Q: What does transition-state theory on ωB97M-V//r²SCAN+rVV10 give for the reaction O-H* + HfCp2Cl2 → O-Hf(C5H5)2Cl* + HCl (HfCp2Cl2 = dichlorobis(cyclopentadienyl)hafnium) on methylated amorphous SiO$_{2}$ with 2.8 × 10¹⁴ Si-CH$_{3}$/cm² and 1.4 × 10¹⁴ OH/cm² (SiOCH model) (1.45 nm² cell, gas at 10 Pa) (remark: not checked against measurements; one patch of a glass that a learned potential made; the slab may have a lower form)?
A: The Arrhenius activation energy of desorption of the gaseous product (250 °C) is 0.35 eV and the log10 of the rate constant of desorption of the gaseous product in s⁻¹ (250 °C) is 11.8.